First-principles data

compound & space group & method & excess of the minimum direct energy gap over E$_g$ (DFT, TASK functional) [eV] \\
\hline
BeGeN$_2$ & Pna2$_1$ & TASK & 0.00 \\